With DFT (r2SCAN), we obtain for Li$_2$Si$_3$O$_7$ (Pbcm) a field gradient Vzz (Li) of 0.09 ×10²¹ V/m², a field gradient's asymmetry (Li) of 0.72, a quadrupole coupling size (Li) of 0.087 MHz and a highest NQR line (Li) of 0.047 MHz. Calculations on Mn$_3$CP (Cmcm) with DFT (r2SCAN) yield an electrons per atom (filled shells, Mn 3d) of 5.7, a band centre from the Fermi level (filled shells, Mn 3d) of -2.81 eV, an electrons per atom (filled shells, C 2p) of 3.5, a band centre from the Fermi level (filled shells, C 2p) of -4.84 eV, an electrons per atom (filled shells, P 3p) of 3.9 and a band centre from the Fermi level (filled shells, P 3p) of -5.13 eV. Calculations on Bi$_3$Au$_3$Sr (P6$_3$/m) with r2SCAN+rVV10 yield a field gradient Vzz (Sr) of -1.57 ×10²¹ V/m², a field gradient's asymmetry (Sr) of 0.00, a quadrupole coupling size (Sr) of 11.6 MHz, a highest NQR line (Sr) of 1.93 MHz, a field gradient Vzz (Bi) of -43.3 ×10²¹ V/m² and a field gradient's asymmetry (Bi) of 0.59. Calculations on DySb (Pm-3m) with r2SCAN+rVV10 yield an absorption of a small sphere in water (400 to 700 nm) of 12 μm²/μm³ and an absorption of a small sphere in water (700 to 1350 nm) of 13 μm²/μm³. With DFT (r2SCAN), we obtain for Ti$_2$HfN$_3$ (Immm) an interband ε2 (3 eV) of 2.3 and an interband ε2 (5 eV) of 5.5. Calculations on Ag$_5$La$_6$ (Immm) with DFT (r2SCAN) yield an elastic constant (C44) of 10.5 GPa, an elastic constant (C55) of 10.3 GPa and an elastic constant (C66) of 11.8 GPa. With DFT (r2SCAN), we obtain for ZnRh$_2$Mg$_8$ (C2/m) a nearest neighbours (Mg–Rh) of 2.66 Å and a nearest neighbours (Mg–Zn) of 2.80 Å. With r2SCAN+U, we obtain for PuPaCdO$_6$ (P4$_2$nm) a nearest neighbours (Pu–O) of 2.13 Å, a nearest neighbours (Pa–O) of 2.16 Å and a nearest neighbours (Cd–O) of 2.29 Å. With r2SCAN+rVV10, we obtain for EuCsS$_2$ (P6$_3$/mmc) an elastic constant (C11) of 66.3 GPa, an elastic constant (C12) of 24.6 GPa, an elastic constant (C13) of 25.6 GPa, an elastic constant (C33) of 73.4 GPa and an elastic constant (C44) of 21.5 GPa. With r2SCAN+rVV10 shifted to the HSE06 gap, we obtain for C$_{24}$H$_{28}$B$_2$N$_{16}$O$_2$Sr (P-1) an onset of direct absorption at 1 per μm of 5.54 eV, a calculated onset above band gap of 0.04 eV, an onset of direct absorption at 10 per μm of 5.68 eV, a direct absorption at 589 nm of 0.00 per μm and an efficiency of an ideal solar cell 0.5 μm thick by direct absorption of 0.0 %. With DFT (r2SCAN), we obtain for Rh$_3$Sc$_2$Si$_5$ (C2/c) a volume of 15.4 Å³/atom. Calculations on EuCmZrVO$_6$ (Cm) with r2SCAN+U yield a formation energy of -3.36 eV/atom. With DFT (r2SCAN), we obtain for CaSi (P212121) a mean electron effective mass of 0.92 m_e. With DFT (r2SCAN), we obtain for chalcopyrite ZnSiN$_2$ a bulk over shear modulus of 1.69, a longitudinal sound speed of 8.87 km/s, a transverse sound speed of 5.10 km/s, a mean sound speed of 5.66 km/s, a Debye temperature of 776 K and a minimum lattice thermal conductivity of 2.3 W/(m K). With DFT (r2SCAN), we obtain for InZn$_2$La$_2$ (Cmmm) a width of hyperbolic range of 0.00 eV and a mean interband ε2 from 800 to 2500 nm of 32. With DFT (r2SCAN), we obtain for GaPO$_3$Se (P1) an energy above hull of 87 meV/atom, a cohesive energy of 4.64 eV/atom and a density of 3.55 g/cm³.